Calculated properties

Task: estimate the r²SCAN molecular dynamics result for one impact of a neutral 15 eV He atom on W(100) without adsorbates (normal impact, in-plane distance from the aim point 1.19 Å for outermost-layer W and 1.11 Å for W at depth 1.5 Å, sample at 0 K, depths referenced to the topmost host atom, negative outward) (remark: one trajectory, not a mean).
Answer: instantaneous separation r between the projectile and its nearest neighbour at 45.8 fs 3.98 Å